Calculated properties

When a surface O atom (bonded to Ga, In and Zn; 2.5 Å below the adsorbate-free surface's top heavy atom) beside reacted ZnMe2 (split into CH3Zn (on O) and CH3 (on In)) on pristine surface of amorphous InGaZnO4 (surface concentration Γ = 0.86 nm⁻²) is calculated with r²SCAN ΔSCF on r²SCAN+rVV10 geometries (remark: its lab check passed, but had no case like this; one small patch, and a learned potential made the glass; other products may be lower), the O 1s binding energy (referenced to the vacuum level of the adsorbate-free surface, calibrated to one measured line) is 536.01 eV, the O 1s binding energy shift relative to the substrate peak is -0.02 eV, the O 1s XPS shift due to initial-state effects, measured from the substrate's own peak is 0.15 eV and the final-state component of the O 1s CLS (referenced to the substrate line) is -0.17 eV.

When a He_i center in alpha-quartz SiO2 (in the lowest-lying minimum on its diffusion path) is calculated with r²SCAN (remark: not checked against measurements), the minimum principal component of the elastic dipole tensor for q = 0 (positive = expansive) is 1.2 eV, the median of the three elastic dipole tensor eigenvalues for the defect with charge 0 (positive when the crystal tends to expand) is 2.3 eV and the maximum eigenvalue of the elastic dipole tensor Pij for q = 0 (positive = expansive) is 3.5 eV.